When YPd2Zn3 [P6/mmm] (on the lattice of YPd2Al3) is calculated with r2SCAN, the electronic DOS in a window of about ±0.2 eV centered on the Fermi energy is 0.549 states/eV per atom.
When triclinic K<sub>3</sub>NaAg<sub>2</sub>SbBi [P1] is calculated with PBEsol, the reciprocal of the direction-averaged inverse hole effective mass is 0.971 m_e and the total energy minus that of the Pm configuration in which 48% of pairs are unlike is 1.265 meV/atom.
We ran PBEsol on tetragonal lithium tantalum fluoride LiTaF<sub>6</sub> [P4<sub>2</sub>/mcm] and found that its reciprocal of the direction-averaged inverse hole effective mass is 3.656 m_e, its G<sub>H</sub> is 9.16 GPa, its E<sub>VRH</sub> is 25.06 GPa, its elastic modulus C<sub>11</sub> is 72.71 GPa and its elastic modulus C<sub>12</sub> is 14.31 GPa.
When tetragonal strontium zirconium oxide Sr<sub>4</sub>Zr<sub>3</sub>O<sub>10</sub> [I4/mmm] (+2% uniaxial strain along [100]) is calculated with PBEsol, the effective mass of electrons is 0.51 m_e.
When monoclinic C<sub>6</sub>H<sub>4</sub>BCl<sub>3</sub>N<sub>2</sub>Se [C2/m] (at 1.5 GPa) is calculated with HSE06+D3(BJ), the computed bandgap is 2.3 eV.
When tetragonal calcium nickel silver antimonide Ca<sub>2</sub>Ni<sub>4</sub>AgSb<sub>3</sub> [P-4m2] (on the lattice of Ca2Pd4AgSb3) is calculated with HSE06, the computed bandgap is 0.0 eV.
We ran AK13 on orthorhombic ordered Mg<sub>0.5</sub>Zn<sub>0.5</sub>SnO<sub>2</sub> [Imm2] and found that its effective mass of electrons is 0.34 m_e.
When InSbSeTe2 [R3m] (at 4 GPa) is calculated with r²SCAN+D3(BJ), the mean atomic volume is 27 A^3/atom.